DFT results

RbNaMg2P2 [P4mm], neutral P vacancy (site 1 of 2), 24-atom cell by DFT (r2SCAN) => calculated occupied-unoccupied gap 0.000 eV
Sr4TiCoO8 [Cmmm], N incorporated on the O sublattice (N_O) (next to 1 Co), 1/16 substitution by DFT (r2SCAN) => energy of substitution 4.17 eV
Sr4In2Ga, (10-11)-oriented film, ≈14-Å-thick layer, indices in the ordered crystal's lattice basis by BEEF-vdW => electronic density of states near the Fermi level (within about 0.2 eV) 0.985 states/eV per atom
CaPuO4 [R-3m], (11-20) surface, slab thickness = 5.8 Å by hybrid DFT (HSE06) (remark: doubtful) => ionization potential (IP) 6.23 eV
CaScCu2Ge2 [P-3m1], (11-20) surface, 8.4 Å film by vdW-DF3-opt1 (remark: doubtful: it includes the strain energy of another functional's geometry) => surface formation energy 1.43 J/m^2
La6NiSn2 [Fm-3m], (111) surface, 17.6 Å film by r2SCAN+rVV10 => work function 2.83 eV
TiFe2Ir [F-43m], neutral Ti vacancy defect (Vac_Ti), 32-atom simulation cell, with respect to the elemental phases by PET-OMat-S (machine-learned potential) => E_f 3.46 eV
MoPtNi2 [I4/mmm] by hybrid DFT (HSE06) => electronic density of states near the Fermi level (within about 0.2 eV) 0.540 states/eV per atom, mean Fermi speed 5.019 10⁵ m/s
magnesium oxalate [P21/c], neutral O vacancy defect (Vac_O) (2-fold site), 28-atom simulation cell, with respect to the elemental phases by revTPSS (remark: doubtful: it includes the strain energy of another functional's geometry) => E_f 4.60 eV
Ti8TaWCo6 [I4/mmm] by DFT (r2SCAN) => ΔHf -0.19 eV per atom
cadmium cyanamide [R-3m], Zr incorporated on the Cd sublattice (Zr_Cd), 1/8 substitution by DFT (r2SCAN) (remark: doubtful) => energy of substitution -1.08 eV
FePd3 [R-3m], (11-20) surface, slab thickness = 5.4 Å by r2SCAN+rVV10 => surface formation energy 2.16 J/m^2
HfPd2Sn, (110) film, about 9 Å thick, with Zr for the outermost Hf by DFT (LDA) => work function 4.32 eV
Na2Li2ZrSO3 [Cm] by MACE-MPA-0+D3(BJ) (machine-learned potential) => ΔHf -2.20 eV per atom
wurtzite silicon carbide, W incorporated on the Si sublattice (W_Si), 1/36 substitution by TPSSh => calculated widest DOS gap near the Fermi level EF 1.227 eV, calculated occupied-unoccupied gap 0.984 eV, total spin moment per cell 2 μB, largest atomic spin magnetic moment 1.267 μB [experimental value: undoped SiC (2H, P63mc): band gap 3.2 eV]
Sr3Lu2O5Te [P4/mmm] by hybrid DFT (HSE06) => calculated band gap Eg 3.02 eV
Y6Ge2Se3S [P-1], neutral Ge vacancy defect (Vac_Ge), 36-atom host supercell by hybrid DFT (HSE06) => electronic density of states near the Fermi level (within about 0.4 eV) 0.297 states/eV per atom
C14 HfFe2 [P63/mmc], Sc incorporated on the Hf sublattice (Sc_Hf), 1/12 substitution by DFT-PBEsol => a-axis lattice constant 4.861 Å, c 7.921 Å, average distance from the dopant site to its 16 nearest neighbors 2.878 Å, change in cell volume per atom -0.028 %
LaPtGa2Al [Imm2] by hybrid DFT (HSE06) (remark: doubtful: it includes the strain energy of another functional's geometry) => ΔHf -0.99 eV per atom
MgHfSn2 [R-3m], (11-20) surface, slab thickness = 8.3 Å by HSE12 (remark: doubtful: it includes the strain energy of another functional's geometry) => surface formation energy 0.94 J/m^2
dinickel silicide [Pmmn] by DFT (r2SCAN) => a-axis lattice constant 2.705 Å, b lattice parameter 3.749 Å, c 6.378 Å
Cd4Zn3SeTe6 [R3m], Sb substituting for Te (site 3 of 6), 1 in 18 by hybrid DFT (HSE06) (remark: doubtful) => calculated widest DOS gap near the Fermi level EF 0.935 eV
Co4SiGe [Pmn21] by DFT (LDA) => calculated band gap Eg 0.00 eV
Ta4Mo [R-3m] by PET-MAD-S 1.6 (machine-learned potential) => compression modulus 153 GPa